SiO2 (R32) by DFT-r2SCAN -> mass of H₂O taken up from ice in the first step relative to the material's initial mass 15.0 %
Al$_5$La$_3$O$_{12}$ garnet by DFT-r2SCAN -> mass of H₂O taken up from ice in the first step relative to the material's initial mass 2.4 %